When Sn2Sb2O4ICl in Amm2 is calculated with MACE-MPA-0 (machine-learned potential), the highest zone-centre vibration of the computed cell is 515.1 cm⁻¹.
We ran PET-OMAD-S (machine-learned potential) on orthorhombic Ba2 Cu3 Mg1 P2 Sb2 in Pmm2, #25 ((1+1) SL) and found that its highest zone-centre vibration of the computed cell is 304.5 cm⁻¹.
When monoclinic Ba1 Ca1 O6 Pb1 Zr1 in Cm, #8 ((1+1) SL) is calculated with SevenNet-l3i5 (machine-learned potential), the highest zone-centre vibration of the computed cell is 686.4 cm⁻¹.
We ran PBEsol on Mo2SiP in Pmc21 (1 + 1 superlattice) and found that its highest zone-centre vibration of the computed cell is 418.1 cm⁻¹.
We ran PET-MAD-S 1.6 (machine-learned potential) on PbSn2S2Te in Cmc21 and found that its highest zone-centre vibration of the computed cell is 237.8 cm⁻¹.
We ran SevenNet-l3i5 (machine-learned potential) on Ba2Sr2AgAuO4F2 in Cm (2 + 2 superlattice) and found that its highest zone-centre vibration of the computed cell is 521.8 cm⁻¹.
When trigonal Co1 La2 Ni1 in P-3m1, #164 ((1+1) SL) is calculated with MACE-MPA-0 (machine-learned potential), the highest zone-centre vibration of the computed cell is 159.1 cm⁻¹.
When cubic La1 Os4 Y1 in F-43m, #216 ((1+1) SL) is calculated with PET-MAD-S 1.6 (machine-learned potential), the highest zone-centre vibration of the computed cell is 166.9 cm⁻¹.
We ran PBEsol on cubic Ge2 Ni1 in Fm-3m, #225 and found that its highest zone-centre vibration of the computed cell is 208.4 cm⁻¹, its Poisson's ratio (Hill average) is 0.371, its longitudinal speed of sound in a polycrystal is 4.792 km/s, its transverse speed of sound in a polycrystal is 2.169 km/s and its elastic Debye temperature is 294.2 K.
When rhombohedral Ag1 In1 S1 Se1 in R3m, #160 ((1+1) SL) is calculated with r2SCAN, the highest zone-centre vibration of the computed cell is 238.4 cm⁻¹.
We ran SevenNet-0 (machine-learned potential) on monoclinic N1 O1 Y8 in C2, #5 ((1+1) SL) and found that its highest zone-centre vibration of the computed cell is 487.4 cm⁻¹.
We ran PET-OMat-S (machine-learned potential) on hexagonal Ba1 Ni2 S6 Sr1 in P-6m2, #187 ((1+1) SL) and found that its highest zone-centre vibration of the computed cell is 338.9 cm⁻¹.